Simulation summary

formula  symmetry  system  functional  average volume per atom [Å^3/atom]
tetragonal PtPdSi$_{4}$  P4/mmm  external pressure of 5 GPa  DFT-PBEsol  15
GaAlB2N4  Amm2  -1.5% biaxial strain in the (001) plane  PET-OMat-S (machine-learned potential)  8
hexagonal CuSnO$_{2}$  P6$_{3}$/mmc  -  DFT-PBEsol  13
BiSeBr  R3m  -  PET-OMat-S+D3(BJ) (machine-learned potential)  32